Calculated properties

We ran HSE06 on an added N atom (bonded to 2 Si at 1.67 to 1.69 Å and 1 In at 2.13 Å; 1.7 Å into the amorphous SiO2 from the interface) at an O vacancy with added N (charge -1; 1.7 Å into the amorphous SiO2 from the interface) in a stack of simulation model 2 of a non-crystalline SiO<sub>2</sub> layer over non-crystalline InGaZnO<sub>4</sub> (remark: one small model of the interface) and found that its intrinsic-atomic-orbital (IAO) charge of N (ground state) is -1.16 e.